non-spin-polarized r2SCAN+rVV10//rev-vdW-DF2 gives c-[CH2CH2CHCHCH2CHCHCH]* + O* → c-[CH2CHCHCH2CHCHCHCH]* + OH* on Rh(100) (remark: the same calculation in rev-vdW-DF2 missed its lab check; these minima needn't be the lowest) a forward activation energy from the local minimum immediately preceding the transition state of 0.950 eV and an intrinsic reverse barrier from the local minimum adjoining the transition state on the product side of 1.274 eV. non-spin-polarized r2SCAN+rVV10//rev-vdW-DF2 predicts that the reaction CNH2* → NH2* + C* on NiSi(010) (remark: the same calculation in rev-vdW-DF2 missed its lab check; these minima needn't be the lowest) has a forward activation energy from the local minimum immediately preceding the transition state of 0.517 eV and an intrinsic reverse barrier from the local minimum adjoining the transition state on the product side of 1.484 eV. non-spin-polarized r2SCAN+rVV10//rev-vdW-DF2 predicts that the reaction cyclo[CCCH2CH2CCHCH2CH]* → cyclo[CCCH2CH2CCCH2CH]* + H* on Ir(100) (remark: the same calculation in rev-vdW-DF2 missed its lab check; these minima needn't be the lowest) has a forward activation energy from the local minimum immediately preceding the transition state of 0.048 eV and an intrinsic reverse barrier from the local minimum adjoining the transition state on the product side of 0.803 eV. non-spin-polarized r2SCAN+rVV10//rev-vdW-DF2 predicts that cyclo[CCHCH(O)CH2CH2CH]* + * → cyclo[CCCH2CH2CH(O)CH]* + H* over W(110) (remark: the same calculation in rev-vdW-DF2 missed its lab check; these minima needn't be the lowest) has a forward activation energy from the local minimum immediately preceding the transition state of 0.292 eV and an intrinsic reverse barrier from the local minimum adjoining the transition state on the product side of 1.288 eV.